{"formula": "3C-SiC", "case": "aluminum–vacancy defect pair (Al_Si–v_C), 3C polytype, charge 0, spin 1/2, about Cs symmetry, nucleus: Si with 4 C at 1.88 to 1.90 Å, 3.04 Å from the atom with the most spin", "xc": "r2SCAN on HSE06 geometries", "remark": "the isotropic part lacks core polarization", "²⁹Si isotropic hf coupling (Axx + Ayy + Azz)/3 [MHz]": -17.6, "A_dip(²⁹Si) (A∥ = A_iso + 2A_dip) [MHz]": -1.74}
{"formula": "diamond cubic Si", "case": "indium–cobalt defect pair (In_Si–Co_i), charge 0, spin 1, about C3v symmetry, nucleus: Si with 3 Si at 2.33 to 2.34 Å, 1 In at 2.59 Å and 1 Co at 2.80 Å, 2.8 Å from the atom with the most spin, mean of 3 alike", "xc": "PBEsol on HSE06 geometries", "remark": "the isotropic part lacks core polarization", "²⁹Si isotropic hf coupling (Axx + Ayy + Azz)/3 [MHz]": -20.3, "A_dip(²⁹Si) (A∥ = A_iso + 2A_dip) [MHz]": -3.76}